Calculated properties

When the etch step (*Si)2SiCl2 + HCl(g) → (*Si)SiCl3 + *SiH (HCl breaking the Si-Si back bond; once the site has reacted with 1 HCl) on mono-Cl-terminated Si(111), one Cl per top-layer Si (1.15 nm² cell) is calculated with transition-state theory on ωB97M-V//r²SCAN+rVV10 with a CCSD(T) cluster correction (remark: r2SCAN+rVV10 missed its lab check on barriers; includes the strain of a crowded layer), the log10 of the rate per vacant site in s⁻¹ for barrier crossing from the gas phase, 1 Torr and 25 °C is -46.2, the log10 of the rate per vacant site in s⁻¹ for barrier crossing from the gas phase, 1 Torr and 250 °C is -25.1, the log10 of the rate per vacant site in s⁻¹ for barrier crossing from the gas phase, 1 Torr and 600 °C is -13.7 and the log10 k (k in s⁻¹) at 25 °C, starting from the adsorbed state is -39.8.

When the reaction O-MoCl4* + H2S → O-MoCl3(SH)* + HCl (co-reactant's ligand exchange; following O-H* + MoCl5 → O-MoCl4* + HCl; the grafted Mo is bonded to one O of the surface) on α-cristobalite SiO2(101) with 4.9 single silanols per nm² (1.63 nm² cell) is calculated with transition-state theory on r²SCAN+rVV10 (remark: this method missed its lab check on barriers; the products lie above the transition state), the log₁₀ of the rate of crossing the barrier from the gas, per free site, in s⁻¹, at p = 1 Torr and T = 100 °C is 1.5, the log₁₀ of the rate of crossing the barrier from the gas, per free site, in s⁻¹, at p = 1 Torr and T = 200 °C is 1.5, the log₁₀ of the rate of crossing the barrier from the gas, per free site, in s⁻¹, at p = 1 Torr and T = 300 °C is 1.5, the log₁₀ of the rate of crossing the barrier from the gas, per free site, in s⁻¹, at p = 1 Torr and T = 400 °C is 1.6, the log10 k (s⁻¹) for barrier crossing from the adsorbed state, 100 °C is 3.4 and the log10 k (s⁻¹) for barrier crossing from the adsorbed state, 200 °C is 5.4.

We ran transition-state theory on HSE06-D3(BJ)//r²SCAN+rVV10 on the etch step Cl2(g) → Cl (on a further Si) + Cl (on a further Si), with the surface's Ge-Si and Ge-Si parted (the first reaction of Cl2 near the Ge-Ge back bond of (*Ge)2(*SiH)GeH) on Si0.5Ge0.5(100)-(2×1), with one H on each dimer atom (1.22 nm² cell) (remark: r2SCAN+rVV10 missed its lab check on barriers; a lower path may exist; another bond may react more easily; one random arrangement of the alloy; the path was followed in a higher electronic state) and found that its log10 of the rate per vacant site in s⁻¹ for barrier crossing from the gas phase, 1 Torr and 25 °C is -2.4, its log10 of the rate per vacant site in s⁻¹ for barrier crossing from the gas phase, 1 Torr and 250 °C is -0.2, its log10 of the rate per vacant site in s⁻¹ for barrier crossing from the gas phase, 1 Torr and 600 °C is 1.1, its log10 k (k in s⁻¹) at 25 °C, starting from the adsorbed state is 2.5, its log10 k (k in s⁻¹) at 250 °C, starting from the adsorbed state is 6.7 and its log10 k (k in s⁻¹) at 600 °C, starting from the adsorbed state is 8.9.